Simulation summary

Crystal & Space group & Case & Functional & Electron effective mass [m₀] \\
\hline
cubic Cl$_{4}$CsRb$_{3}$ & Im$\bar{3}$m & - & PBE & 0.37 \\
β-Al2TiO5 & Cmcm & - & PBEsol & 2.45 \\
PtS2 & P-3m1 & sheet, 5 layers & PBE+D3(BJ) & 0.36 \\
Hf3ZrS8 & P-3m1 & - & GLLB-SC & 0.64 \\